PBEsol gives Sc2GaAlN4 (space group Cm, No. 8) an average volume per atom of 10 Å³ per atom.
PET-OMat-S (machine-learned potential) gives Pd2Co3Pt2Ni (space group I-4m2, No. 119) (+1.5% biaxial strain in the (100) plane, other dimensions held) an energy difference ΔE with respect to the unstrained lattice of 6.829 meV/atom and an average in-plane stress (tensile positive) of 5.346 GPa.
PBEsol predicts that Hf4Ag3AuCu16 (space group P-43m) (at 3 GPa) has a N(E) within ~0.4 eV of E_F of 0.433 states/eV per atom.
PET-MAD-S 1.6 (machine-learned potential) predicts that Ga7N3As3Sb (space group Imm2, No. 44) (+1% uniaxial strain along [100]) has an average volume per atom of 18 Å³ per atom.